crystal & symmetry & case & method & electron work function [eV] \\
\hline
CdSnAsP & R3m & (10-11) surface, a half layer of As termination above Cd & r2SCAN+rVV10 & 5.13 \\
MoZn7 & Fm-3m & (110) surface, a half layer of Zn termination above MoZn3 & DFT (r2SCAN) & 4.27 \\
Ta2AlC MAX phase & P63/mmc & (10-11) surface, C termination above Al & DFT (r2SCAN) & 4.52 \\
tetragonal Ru2Sn3 & - & (102) surface, Sn termination above Sn and Sn & DFT (r2SCAN) & 4.42 \\
EuZnGe & P63/mmc & (0001) surface, ZnGe termination above Eu & DFT (r2SCAN) & 4.77 \\
ε-Fe5Al8 & - & (110) surface, Al termination above Fe3Al2 & DFT (r2SCAN) & 4.37 \\
Ag3Sb & Pmm2 & (001) surface, ending in Ag over Ag and Ag & DFT (r2SCAN) & 4.47 \\
ZrPtGa & P-62c & (10-10) surface, 2 Ga termination above 2 Pt & DFT (r2SCAN) & 4.71 \\
YPtAl2 & Cmcm & (001) surface, Al termination above YPt & DFT (r2SCAN) & 4.00 \\
Pt3B2 & R-3c & (0001) surface, B termination above 3 Pt & DFT (r2SCAN) & 5.18 \\
Ti2NbBi & P4/mmm & (001) surface, a half layer of Bi termination above Ti & DFT (r2SCAN) & 4.72 \\
Sb16Se3 & R-3m & (10-14) surface, Se termination above Sb & r2SCAN+rVV10 & 4.39 \\
Mn3Co4Ge & I4/mmm & (101) surface, a half layer of Co termination above Mn, Co, Mn, Co and Mn & DFT (r2SCAN) & 4.07 \\
LaPtGa2Al & Imm2 & (001) surface, ending in half a plane of La over Pt & DFT (r2SCAN) & 2.12 \\
ZrCu4Ag & F-43m & (110) surface, a half layer of Cu termination above ZrCu2Ag & DFT (r2SCAN) & 4.48 \\
LiRhGa2 & Fm-3m & (110) surface, ending in LiRhGa2 over LiRhGa2 & DFT (r2SCAN) & 3.86 \\